Calculated properties

[SCAN+rVV10] NbLuS2O2 (C2) (remark: doubtful: it includes the strain energy of another functional's geometry): energy of mixing from LuNbO4 and LuNbS4 in the C2/c structure = 151.5 meV/atom